* AgPt2Mg8 in Imm2, orthorhombic: r2SCAN N(EF) with SOC 0.35 per eV per atom
* SnNi15Ge4 in P4/mmm, tetragonal: r2SCAN N(EF) with SOC 0.47 per eV per atom
* GaPt3Ca2 in R-3m, rhombohedral: r2SCAN N(EF) with SOC 0.44 per eV per atom
* ReAg6Br12 in R-3, rhombohedral: r2SCAN+rVV10 N(EF) with SOC 0.39 per eV per atom
* BiAu4Sr in F-43m, cubic: r2SCAN N(EF) with SOC 0.48 per eV per atom
* Sn2Pd8Sb in Immm, orthorhombic: r2SCAN N(EF) with SOC 0.39 per eV per atom
* Pt2CuGe in Cmcm: r2SCAN N(EF) with SOC 0.32 per eV per atom
* Mg2Au4Ga in C2/m: r2SCAN N(EF) with SOC 0.29 per eV per atom
* InCuPt14 in Amm2, orthorhombic: r2SCAN N(EF) with SOC 1.21 per eV per atom
* Ir2Ba5 in C2/c, monoclinic: r2SCAN N(EF) with SOC 0.62 per eV per atom
* La5Pt6 in Cmmm: r2SCAN N(EF) with SOC 0.63 per eV per atom, cohesion energy calculated with SO coupling 5.75 eV per atom
* CuHfSnS4 in Imma: r2SCAN N(EF) with SOC 0.26 per eV per atom
* Pd6Sb2Se in P-62m, hexagonal: r2SCAN N(EF) with SOC 0.65 per eV per atom
* Sc4PtAu2Zn in R-3m: r2SCAN N(EF) with SOC 0.57 per eV per atom
* GaPt3Ba3 in C2/m, monoclinic: r2SCAN N(EF) with SOC 0.43 per eV per atom
* Sn2AgCa in P4/mmm, tetragonal: r2SCAN N(EF) with SOC 0.40 per eV per atom